{"formula": "amorphous silicon calcium zirconium oxynitride (Si0.65Ca0.26Zr0.09O0.799N0.628)", "xc": "r²SCAN with HSE06's shift", "remark": "a learned potential made the glass", "calculated Tauc gap [eV]": 3.73, "refractive index at 633 nm": 1.861}
{"formula": "amorphous Hf44Al23Si18Zr15 oxide", "xc": "r2SCAN", "remark": "a learned potential made the glass", "static relative permittivity εr": 13.4}